Calculated properties

δ′-Al3Li by PBEsol + Boltzmann transport (remark: the same calculation in r2SCAN missed its lab check) → λ_mfp at 295 K, from ρλ/ρ_e-ph 17.1 nm, current-weighted electron mean free path at 295 K 18.2 nm
CuAl2-type AgIn2 by r2SCAN + Boltzmann transport (remark: this method missed its lab check) → electron mean free path λ along a at 295 K, from the ρλ product and the phonon-limited resistivity 7.63 nm, electron mean free path λ along c at 295 K, from the ρλ product and the phonon-limited resistivity 7.04 nm, current-weighted electron MFP along a at 295 K 8.30 nm, electron mean free path along [001], weighted by contribution to the current, at 295 K 7.98 nm
CaNi2P2 in I4/mmm, #139 by PBEsol + Boltzmann transport (remark: the same calculation in r2SCAN missed its lab check) → electron mean free path λ along a at 295 K, from the ρλ product and the phonon-limited resistivity 8.52 nm, electron mean free path λ along c at 295 K, from the ρλ product and the phonon-limited resistivity 12.1 nm, current-weighted electron MFP along a at 295 K 10.4 nm, electron mean free path along [001], weighted by contribution to the current, at 295 K 13.2 nm
B31 rhodium silicide by RPBE + Boltzmann transport (remark: the same calculation in r2SCAN missed its lab check) → electron mean free path λ along a at 295 K, from the ρλ product and the phonon-limited resistivity 3.98 nm, electron mean free path λ along b at 295 K, from the ρλ product and the phonon-limited resistivity 5.96 nm, electron mean free path λ along c at 295 K, from the ρλ product and the phonon-limited resistivity 4.36 nm, current-weighted electron MFP along a at 295 K 4.75 nm, current-weighted electron mean free path along the b axis at 295 K 8.04 nm, electron mean free path along [001], weighted by contribution to the current, at 295 K 4.67 nm